Calculated properties

Calculations on the Si-C hydrolysis step in acidic wet etching of low-k OSG (modeled by the Si(OH)3-CH3 cluster) with aqueous H3O⁺ (4 additional explicit water molecules, 1 M etchant, dissociative pathway) with DLPNO-CCSD(T)/CBS//B3LYP-D4 plus ωB97M-V/SMD solvation (remark: this method missed its lab check; the change with temperature is unreliable; a structure keeps a stray imaginary mode; probably too high, as the hydronium must stay beside the bond) yield a log10 of the Eyring rate constant per bond (s⁻¹) at 80 °C and 1 M etchant of -14.5 and a log10 of the Eyring rate constant per bond (s⁻¹) at 160 °C and 1 M etchant of -11.1.
Calculations on the aqueous cleavage of the Si-O bond of Si(CH3)2(OH)-OSi(OH)3 (a cluster model of a low-k organosilicate) by OH⁻ with N(CH3)4⁺ (3 further explicit waters, etchant at 1 mol/L, its parts already together, associative path) with PBE0-D3(BJ)/SMD//B3LYP-D4 (remark: this method missed its lab check; the change with temperature is unreliable) yield a log10 k (Eyring, per bond, k in s⁻¹, 80 °C, 1 M preassociated etchant) of -1.0.
With LC-ωPBE-D3(BJ)/SMD//B3LYP-D4, we obtain for Zr-O bond breaking by H2O in the water-solvated Zr(OH)3-OZr(OH)3 cluster model of ZrO2 (2 extra explicit H2O, pure water, hydrolysis reaction) (remark: this method missed its lab check; the change with temperature is unreliable; rough, as its top isn't a saddle; the metal has fewer neighbors than in many solids, so may react far more easily than its film; the metal may hold too few waters; ωB97M-V's barriers on metals are below measured ones; forms with a further bridge, which can be much lower, were left out) a log10 of the reaction rate per bond in 1/s from the Eyring equation for pure water at 80 °C of 5.6 and a log10 of the reaction rate per bond in 1/s from the Eyring equation for pure water at 160 °C of 6.9.
With PBE0-D3(BJ)/SMD//B3LYP-D4, we obtain for the wet-etch step in which aqueous NH2O⁻ breaks the Si-H bond of the silicon model cluster Si(SiH3)(OH)2-H (microsolvated by 3 extra waters, 1 mol/L etchant, associative route) (remark: this method missed its lab check; the change with temperature is unreliable; a lower path may exist) a log10 of the Eyring rate constant per bond (s⁻¹) at 80 °C and 1 M etchant of 2.7.
Calculations on the reaction in which HO2⁻ in water oxidizes the silicon–silicon bond of the Si model cluster Si(SiH3)F2-SiH3 (1 additional explicit water molecule(s), etchant 1 mol/L, stepwise oxidation) with LC-ωPBE-D3(BJ)/SMD//B3LYP-D4 (remark: this method missed its lab check; the change with temperature is unreliable; with so few waters the barrier may be far off) yield a log10 of the Eyring rate constant per bond (s⁻¹) at 80 °C and 1 M etchant of 6.7.
Calculations on the splitting in aqueous solution, by the F⁻ anion with the NH4⁺ cation, of the Si–N bond in the Si(NH2)(OH)2-NH2 cluster used to model silicon nitride (explicit solvation by 3 extra waters, 1 molar etchant in preassociated form, associative channel) with PBE0-D3(BJ)/SMD//B3LYP-D4 (remark: this method missed its lab check; the change with temperature is unreliable; ωB97M-V's Si-N barriers are far below those from measured etch rates) yield a log10 k (Eyring, per bond, k in s⁻¹, 80 °C, 1 M preassociated etchant) of 5.3.
With ωB97M-V/C-PCM//B3LYP-D4, we obtain for acid hydrolysis of the In–As bond in the InAs cluster model In(OH)2(H2O)-AsH2 by aqueous H3O⁺ (hydrolytic pathway, 1 M etchant, 2 added explicit waters) (remark: this method missed its lab check; the change with temperature is unreliable; the metal has fewer neighbors than in many solids, so may react far more easily than its film; the metal may hold too few waters; ωB97M-V's barriers on metals are below measured ones) a log10 of the Eyring rate constant per bond (s⁻¹) at 80 °C and 1 M etchant of -5.7 and a log10 of the Eyring rate constant per bond (s⁻¹) at 160 °C and 1 M etchant of -2.4.
With PBE0-D3(BJ)/SMD//B3LYP-D4, we obtain for OH⁻-driven scission of the Si–P bond of Si(OH)3–PH2, a cluster model of P-doped silicon, in aqueous solution (microsolvated by 3 extra waters, 1 mol/L etchant, associative route) (remark: this method missed its lab check; the change with temperature is unreliable) a log10 of the Eyring rate constant per bond (s⁻¹) at 80 °C and 1 M etchant of 3.9.
With PBE0-D3(BJ)/SMD//B3LYP-D4, we obtain for the hydrolytic cleavage of the Si-O bond in aqueous Si(CH3)(OH)2-OSiH3 (a cluster representing a low-k OSG dielectric) (no added explicit waters, c(etchant) = 1 mol dm⁻³, via an associative pathway) (remark: this method missed its lab check; the change with temperature is unreliable) a log10 of the reaction rate per bond in 1/s from the Eyring equation for pure water at 80 °C of -9.9 and a log10 of the reaction rate per bond in 1/s from the Eyring equation for pure water at 160 °C of -6.6.
With ωB97M-V/SMD//B3LYP-D4, we obtain for Ge-Ge bond oxidation by aqueous peracetic acid (Ge cluster model Ge(GeH3)2(OH)-GeH3) (microsolvated by 3 additional waters, 1 mol/L etchant, concerted oxidation) (remark: this method missed its lab check; the change with temperature is unreliable; ωB97M-V's barriers for Ge and SiGe are far above those from measured etch rates) a log10 of the Eyring rate constant per bond (s⁻¹) at 80 °C and 1 M etchant of -6.4.
Calculations on the aqueous oxidation of the Si-H bond of Si-H on the dimer of a nine-atom cage cut from Si(100) and capped with H (a cluster model of silicon) by ClO⁻ (3 further explicit waters, etchant at 1 mol/L, multistep oxidation) with r2SCAN-D4/SMD//B3LYP-D4 (remark: this method missed its lab check; the change with temperature is unreliable; only the oxidant's O transfer was searched, and its Cl transfer may be much faster) yield a log10 of the Eyring rate constant per bond (s⁻¹) at 80 °C and 1 M etchant of 4.6.
Calculations on OH⁻-mediated Si-Si bond rupture of SiF3-SiH2PH2 in aqueous solution, a cluster model of n-type (P-doped) Si (microsolvated by 3 extra waters, 1 mol/L etchant, associative route) with LC-ωPBE-D3(BJ)/SMD//B3LYP-D4 (remark: this method missed its lab check; the change with temperature is unreliable) yield a log10 of the Eyring rate constant per bond (s⁻¹) at 80 °C and 1 M etchant of 0.2.
With LC-ωPBE-D3(BJ)/SMD//B3LYP-D4, we obtain for aqueous-phase silicon–nitrogen bond scission by two HF in silicon nitride modeled as the Si(NHSiH3)2(NH2)-NHSiH3 cluster (explicit solvation by 3 extra waters, 1 molar etchant in preassociated form, associative channel) (remark: this method missed its lab check; the change with temperature is unreliable; ωB97M-V's Si-N barriers are far below those from measured etch rates) a log10 k (Eyring, per bond, k in s⁻¹, 80 °C, 1 M preassociated etchant) of 6.7.
With ωB97M-V/C-PCM//B3LYP-D4, we obtain for the aqueous cleavage of the Ti-N bond of Ti(NH2)3-NHTi(NH2)3 (a cluster model of a nitrogen-rich nitride of Ti) by OH⁻ (3 further explicit waters, etchant at 1 mol/L, hydrolysis) (remark: this method missed its lab check; the change with temperature is unreliable; the metal has fewer neighbors than in many solids, so may react far more easily than its film; the metal may hold too few waters; ωB97M-V's barriers on metals are below measured ones; forms with a further bridge, which can be much lower, were left out) a log10 of the Eyring rate constant per bond (s⁻¹) at 80 °C and 1 M etchant of 8.6.
With LC-ωPBE-D3(BJ)/SMD//B3LYP-D4, we obtain for the aqueous cleavage of the Si-Si bond of SiH(SiH3)F-SiH3 (a cluster model of silicon) by acid hydrolysis with H3O⁺ (3 further explicit waters, etchant at 1 mol/L, associative path) (remark: this method missed its lab check; the change with temperature is unreliable; probably too high, as the hydronium must stay beside the bond) a log10 of the Eyring rate constant per bond (s⁻¹) at 80 °C and 1 M etchant of -13.7 and a log10 of the Eyring rate constant per bond (s⁻¹) at 160 °C and 1 M etchant of -10.7.
With r2SCAN-D4/SMD//B3LYP-D4, we obtain for the Ge-Ge bond oxidation of Ge(OH)3-GeH3 (germanium cluster model) by H2O2 with HCl in aqueous solution (1 mol dm⁻³ preassociated etchant, 3 further water molecules treated explicitly, oxidation in more than one elementary step) (remark: this method missed its lab check; the change with temperature is unreliable; a lower path may exist; ωB97M-V's barriers for Ge and SiGe are far above those from measured etch rates) a log10 k (Eyring, per bond, k in s⁻¹, 80 °C, 1 M preassociated etchant) of -0.1.
Calculations on the aqueous Ti(OH)3-OTi(OH)3 + F⁻ reaction (Ti–O cleavage, TiO2 cluster model) (4 additional explicit waters, etchant concentration 1 mol/L, via initial coordination of the entering group to the metal) with r2SCAN-D4/SMD//B3LYP-D4 (remark: this method missed its lab check; the change with temperature is unreliable; the metal has fewer neighbors than in many solids, so may react far more easily than its film; the metal may hold too few waters; ωB97M-V's barriers on metals are below measured ones; forms with a further bridge, which can be much lower, were left out) yield a log10 of the Eyring rate constant per bond (s⁻¹) at 80 °C and 1 M etchant of 7.0.
With PBE0-D3(BJ)/SMD//B3LYP-D4, we obtain for aqueous-phase Si–N bond cleavage by H2O in the silicon nitride model cluster Si(NH2)2(OH)-NHSiH3 (1 further explicit water, in pure water, associative path) (remark: this method missed its lab check; the change with temperature is unreliable; ωB97M-V's Si-N barriers are far below those from measured etch rates) a log10 of the reaction rate per bond in 1/s from the Eyring equation for pure water at 80 °C of 1.6 and a log10 of the reaction rate per bond in 1/s from the Eyring equation for pure water at 160 °C of 2.2.
With LC-ωPBE-D3(BJ)/SMD//B3LYP-D4, we obtain for the aqueous oxidation of the Ge-Ge bond of GeH3-GeH3 (a cluster model of germanium) by H2O2 with HF (3 further explicit waters, etchant at 1 mol/L, its parts already together, one-step oxidation) (remark: this method missed its lab check; the change with temperature is unreliable; B3LYP-D4 and ωB97M-V disagree, so the saddle may be misplaced; ωB97M-V's barriers for Ge and SiGe are far above those from measured etch rates) a log10 k (Eyring, per bond, k in s⁻¹, 80 °C, 1 M preassociated etchant) of -17.5.
Calculations on Si–Ge bond cleavage in Si(GeH3)(OH)2-GeH3 (a cluster model of SiGe) by OH⁻ in aqueous solution (microsolvated by 4 extra waters, 1 mol/L etchant, associative route) with ωB97M-V/C-PCM//B3LYP-D4 (remark: this method missed its lab check; the change with temperature is unreliable; ωB97M-V's barriers for Ge and SiGe are far above those from measured etch rates) yield a log10 of the Eyring rate constant per bond (s⁻¹) at 80 °C and 1 M etchant of 5.3.
With r2SCAN-D4/SMD//B3LYP-D4, we obtain for the acid hydrolysis of the P-O bond in PH(O)(OCH2CH3)-OCH2CH3 by aqueous H3O⁺ (microsolvated by 3 extra waters, 1 mol/L etchant, associative route) (remark: this method missed its lab check; the change with temperature is unreliable; probably too high, as the hydronium must stay beside the bond) a log10 of the Eyring rate constant per bond (s⁻¹) at 80 °C and 1 M etchant of -6.1.